Simulation summary

- elementary step cyclo[CH(O)CH2CH2CHCHCH2CH2CH]* → cyclo[C(O)CH2CH2CHCHCH2CH2CH]* + H* on the Pt(111) surface: harmonic transition-state theory on rev-vdW-DF2 (remark: this method missed its lab check on barriers; the barrier may be far too high, as the top wasn't joined to the reactant; no saddle, as the path falls straight to the products) log10 of the forward rate constant in s⁻¹ (200 °C) 11.3, log10 of the forward rate constant in s⁻¹ (300 °C) 11.7, log10 of the forward rate constant in s⁻¹ (400 °C) 12.0, log10 of the backward rate constant in s⁻¹ (300 °C, per site at unit coverages) 2.7
- amorphous In-Ga-Zn oxide (In:Ga:Zn = 1:4:1), Zn atom (bonded to 4 O; 3.59 Å from the defect) at an O vacancy (charge +2; the missing O was bonded to 1 In and 3 Ga; nearest metals Ga at 2.1 Å, Ga at 2.2 Å, Ga at 2.3 Å, In at 2.5 Å and Ga at 3.1 Å): r²SCAN (remark: such values missed their lab check; a learned potential made the glass; includes a lasting rearrangement of the glass; the sign means little, as η is near 1) quadrupole coupling C_Q of ⁶⁷Zn 14.6 MHz, field-gradient asymmetry η 0.95
- HfO2 (Pca21), Y on Hf's site, charge 0, spin 1/2, about C1 symmetry, nucleus: Hf with 7 O at 2.05 to 2.20 Å, 3.18 Å from the atom with the most spin: PBEsol on HSE06 geometries (remark: a lower, rearranged state exists; the defect's images may have set the spin's place; the electron may be partly the host's own; the isotropic part lacks core polarization) isotropic ¹⁷⁷Hf hyperfine coupling a -6.55 MHz, axial ¹⁷⁷Hf hyperfine coupling b (A∥ = a + 2b) -0.18 MHz
- F-terminated Si0.5Ge0.5(100)-(2×1) with one F per dimer atom, etch step (*Ge)(*Si)GeF2 + HF(g) → (*Ge)GeF3 + *SiH (HF breaking the Ge-Si back bond; once the site has reacted with 1 F2), reacting Ge with initial Ge–F 1.72, 1.78 Å, Ge–Si 2.40 Å and Ge–Ge 2.43 Å, 2.40 Å bond cleaved, 1.22 nm² supercell: transition-state theory on HSE06-D3(BJ)//r²SCAN+rVV10 with a ωB97M-V cluster correction (remark: r2SCAN+rVV10 missed its lab check on barriers; one random arrangement of the alloy) log10 of the rate of crossing the barrier in s⁻¹ (from the gas at 1 Torr, per free site, 25 °C) -25.8, log10 of the rate of crossing the barrier in s⁻¹ (from the gas at 1 Torr, per free site, 250 °C) -13.6, log10 of the rate of crossing the barrier in s⁻¹ (from the gas at 1 Torr, per free site, 600 °C) -6.9, log10 of the rate constant of crossing the barrier in s⁻¹ (from the adsorbed state, 25 °C) -23.0, log10 of the rate constant of crossing the barrier in s⁻¹ (from the adsorbed state, 250 °C) -7.6, log10 of the rate constant of crossing the barrier in s⁻¹ (from the adsorbed state, 600 °C) 0.5
- amorphous gallium-zinc oxide (2:1 Ga:Zn), O atom (bonded to 2 Ga and 1 Zn; 2.64 Å from the defect) at an O vacancy (charge 0; the missing O was bonded to 2 Ga and 1 Zn; nearest metals Zn at 1.5 Å, Ga at 1.6 Å, Ga at 1.8 Å, Ga at 3.1 Å and Ga at 3.3 Å): r²SCAN (remark: not checked against measurements; a learned potential made the glass; with the core hole its sign may differ) initial-state O 1s binding-energy shift (relative to its element's mean in the defect-free film) -0.39 eV, initial-state O 1s binding-energy shift (relative to the same atom without the defect) -0.17 eV
- amorphous Nb2O5, reaction Nb-O + CH3OH → Nb-OCH3 + H-O of one molecule with one Nb-O bond, at one 3.39 Å bond picked for a low transition state, with the attacked Nb bonded to 5 O, and the leaving O to 2 Nb at angles of 113° and 134° to the bond: transition-state theory on r²SCAN+rVV10 (remark: not checked against measurements; a learned potential made the glass; other bonds change too; may be several orders of magnitude too high; the search is unsure in glasses with a metal; rough, as the saddle's unstable mode wasn't resolved; the attacked bond doesn't fully break; counted from a lower form of the glass; no tunnelling or back reaction) log10 of the rate per bond in s⁻¹ (in equilibrium with the gas at 1 bar, 25 °C) 9.2
- amorphous indium gallium zinc oxide (In:Ga:Zn = 2:3:1 in atomic ratio) with interstitial hydrogen, realization no. 2 of the 174-atom cell: DD-PBE0 + transition-state theory with r²SCAN prefactors (remark: a learned potential made the glass; the activation energy is too high, to judge by measurements) log10 of the diffusivity's Arrhenius prefactor in cm²/s (charge +1, 100 to 400 °C) -1.7
- trigonal hafnium selenide (HfSe2) (No. 164), mode I cleavage on (0001), 1T, fracture plane between atomic planes 3.10 Å apart, Se termination on both cleaved faces: r²SCAN+rVV10 (remark: on a k-mesh that may miss the band edges) calculated band gap (at a rigid opening of 0.15 Å) 0.78 eV, calculated band gap (at a rigid opening of 0.3 Å) 0.79 eV, calculated band gap (at a rigid opening of 0.45 Å) 0.79 eV, calculated band gap (at a rigid opening of 0.6 Å) 0.80 eV, calculated band gap (at a rigid opening of 0.64 Å) 0.80 eV, calculated band gap (at a rigid opening of 0.8 Å) 0.80 eV
- aluminum nitride (AlN), Hf-Li pair (Hf_Al–Li_Al), charge +1, spin 1, about Cs symmetry, nucleus: Al with 4 N at 1.87 to 1.89 Å, 1.89 Å from the atom with the most spin, mean of 2 alike, the higher in isotropic coupling's size of 2 such: HSE (remark: the isotropic part lacks core polarization) isotropic ²⁷Al hyperfine coupling a -14.2 MHz, axial ²⁷Al hyperfine coupling b (A∥ = a + 2b) 0.57 MHz
- ordinary-density a-SiO2 constructed with a bond-switching algorithm, one Xe atom, most stable site in a single supercell, center 3.22 Å from the nearest unperturbed host atom, shortest guest–host distance d(Xe–O) = 3.28 Å: r²SCAN+rVV10 (remark: not checked against measurements; the glass is a bond-switching model) solution energy (from the free gas, negative if bound) -0.35 eV, zero-point correction to the solution energy 0.01 eV
- cubic diamond (C), substitutional Se impurity, charge state +1, 1 unpaired electron, free-carrier scattering neglected, defect concentration 1 × 10²⁰ cm⁻³: HSE06 (partly with r²SCAN force constants) + T-matrix and Boltzmann transport (remark: the same calculation in r2SCAN missed its lab check on dopants that give free carriers; leaves out scattering by the defect's spin or reorientation; from a small supercell, whose images affect the defect strongly) mean phonon-defect scattering rate from the mass change alone (4 THz) 1.8 ns⁻¹, mean phonon-defect scattering rate from the mass change alone (6 THz) 16 ns⁻¹, mean phonon-defect scattering rate from the mass change alone (8 THz) 170 ns⁻¹, mean phonon-defect scattering rate from the mass change alone (12 THz) 210 ns⁻¹, mean phonon-defect scattering rate from the mass change alone (16 THz) 74 ns⁻¹, mean phonon-defect scattering rate from the mass change alone (24 THz) 75 ns⁻¹
- Re diffusion along the coincidence interface of Mo(110) with β-Si3N4(0001), matched at 15:2 surface cells, rotated by 19.5°, Si3N4 strained by 3.6% and 1.5%: r²SCAN (remark: this method missed its lab check; an idealized interface) migration barrier of the pair of substitutional Re and a vacancy on Mo sites (along [-111]) 3.15 eV, migration barrier of the pair of substitutional Re and a vacancy on Mo sites (along [1-12]) 3.15 eV, migration barrier of the Re interstitial or interstitialcy (along [-111]) 4.98 eV, migration barrier of the Re interstitial or interstitialcy (along [1-12]) 4.58 eV
- cubic O3Sc2 (No. 206), N-N pair (N_O–N_O), lowest-energy configuration for each charge state: HSE (remark: not checked against measurements) relaxation volume (charge +2, Fermi level at the valence band top) 6.6 Å³, relaxation volume (charge +2, Fermi level at the conduction band bottom) 9.2 Å³
- α-Al2O3 (R-3c), Ir on Al's site, charge -2, spin 1, about C3 symmetry, nucleus: Al with 6 O at 1.81 to 2.08 Å, 2.76 Å from the atom with the most spin, mean of 3 alike: DD-PBE0 on HSE06 geometries (remark: this charge is never the stable one; the isotropic part lacks core polarization) isotropic ²⁷Al hyperfine coupling a -2.73 MHz, axial ²⁷Al hyperfine coupling b (A∥ = a + 2b) 0.80 MHz
- polar orthorhombic HfO2 (space group Pca2_1) with 6.25% of the cations replaced by Sc and 6.25% by V, stress-free, one Hf28Sc2V2O64 SQS, monodomain, 1 = long axis, 3 = polarization direction with fluorite as the nonpolar reference: HSE (remark: not checked against measurements; uncertain, as one strain is very soft) piezoelectric constant d33 -2.7 pm/V, piezoelectric constant d31 -9.7 pm/V, piezoelectric constant d32 -1.6 pm/V, piezoelectric constant d15 -13.4 pm/V, piezoelectric constant d24 3.6 pm/V
- hydroxylated h-La2O3(0001) slab carrying 10.0 OH groups per nm², band of the O-H stretch of weakly hydrogen-bonded OH bonded to three La (the lower in wavenumber of 2 such; one mode per cell) at the reacting site after the step O-HfCl3* + H2O → O-HfCl2(OH)* + HCl (earlier: HfCl4 binds at O-H and loses Cl as HCl), simulation cell of 1.2 nm²: GGA-PBEsol (remark: such values missed their lab check in r2SCAN+rVV10; one of several forms of this termination; the product may have lower forms) harmonic wavenumber 3454 cm-1
- H-covered InN(000-1), reaction SiH2(g) + H* → SiH3* (insertion in a surface bond) at a surface N atom, H on three top atoms in four, 1.30 nm² cell: HSE06-D3(BJ)//r²SCAN+rVV10 (remark: not checked against measurements; a higher saddle may lie on the way; a lower path may exist; a structure isn't fully relaxed) transition-state energy (relative to the separated reactants) -0.04 eV
- beta-Ga2O3 (No. 12), Fe-S pair (Fe_Ga–S_O), lowest-energy configuration for each charge state: HSE (remark: not checked against measurements) relaxation volume (charge -1, Fermi level at the valence band top) 15.3 Å³, relaxation volume (charge -1, Fermi level at the conduction band bottom) 7.9 Å³
- amorphous indium-gallium oxide (1:5 In:Ga), O atom (bonded to 2 In and 1 Ga; to 2 In and 2 Ga without the defect; 2.42 Å from the defect) at an O vacancy holding two H (charge +2; as one H on metal and a hydroxyl; the missing O was bonded to 3 Ga; nearest metals Ga at 1.9 Å, Ga at 2.2 Å, Ga at 2.3 Å, In at 3.5 Å and Ga at 3.7 Å): r²SCAN (remark: not checked against measurements; a learned potential made the glass; without the cell's charged background, about 0.2 eV higher per unit of positive charge; with the core hole its sign may differ) initial-state O 1s binding-energy shift (relative to its element's mean in the defect-free film) -0.08 eV, initial-state O 1s binding-energy shift (relative to the same atom without the defect) 0.01 eV
- bare (110)-oriented molybdenum surface, surface Mo atom (bonded to 10 Mo, and to C of the adsorbate; level with the adsorbate-free surface's top heavy atom; one of 3 alike) beside intact adsorbed CoCp2, surface concentration Γ = 0.89 nm⁻²: RPBE ΔSCF on r²SCAN+rVV10 geometries (remark: its lab check passed, but had no case like this; partly dissociated, with a bond stretched by over 18%) core-level Mo 3d5/2 binding energy (from the Fermi level, calibrated to one measured line) 227.69 eV, core-level Mo 3d5/2 binding-energy shift (relative to the substrate's own line) -0.21 eV
- supported iron cluster of 3 atoms on uncovered CoSi2(111) (Si-Co-Si trilayer-terminated), best structure from the search, no reaction with the substrate: RPBE (remark: the same calculation in r2SCAN+rVV10 missed its lab check; the flat form isn't level) binding energy per atom against isolated adatoms (positive if bound) -0.57 eV, energy to detach one atom as an isolated adatom -0.17 eV, energy per atom relative to the bulk metal 0.01 eV, binding energy per atom against free atoms (positive if bound) 4.26 eV
- short-circuited IrO2(101)/AlN(0001)/IrO2(101) capacitor with a wurtzite film and O-terminated electrodes, 8 cation planes thick, rutile IrO2 strained to fit the film, single domain, polarized from bottom to top, with one N vacancy in the outermost layer at the bottom interface, one per 50 Å², neutral cell: LDA on r²SCAN+rVV10 geometries (remark: not checked against measurements; an electrode reconstructed) vacancy formation energy (relative to N2 at 0 K, uncorrected) 0.65 eV
- HCOOH(ads) → HCO(ads) + OH(ads) on Ir(111) at an acac precoverage of 3.1 nm⁻², 1.61 nm² cell, acac: acetylacetonate: rev-vdW-DF2 (remark: this method missed its lab check on clean surfaces' barriers; the layer has a lower arrangement that the search missed; counts from the reactant's rearranged layer; the top may be too high, as its layer is in a higher form than the reactant's; the search may have missed a lower arrangement of the layer; any barrier to entering the layer is left out) energy of the transition state relative to the gas-phase reactant 0.22 eV
- 4H-SiC (P63mc), S on C's site next to interstitial F, 4H polytype, charge -1, on the C site with 4 Si at 1.88 to 1.90 Å, atom: F with 3 Si at 1.88 to 1.93 Å, 5 C at 2.29 to 2.35 Å and 1 S at 2.32 Å, part of the defect: r²SCAN ΔSCF (remark: such values missed their lab check, which had only other elements) core-level F 1s binding-energy shift (relative to F on C's site at charge +1) -2.64 eV, initial-state part of the F 1s shift (relative to F on C's site at charge +1) -2.61 eV, final-state (screening) part of the F 1s shift (relative to F on C's site at charge +1) -0.03 eV